First-principles data

## SiIN(C(CH3)(NCH3))(CH3) adsorbed on Si-terminated CoSi2(111)
rev-vdW-DF2 results
nearest surface Si distance from adsorbate N: 1.91 Å
nearest surface Co distance from adsorbate Si: 2.19 Å
d_min(Si_ads-Si_surf): 2.31 Å
longest intra-adsorbate C-N bond length: 1.47 Å
C–C bond distance in the adsorbate: 1.50 Å
d_N–Si of the adsorbed species: 1.82 Å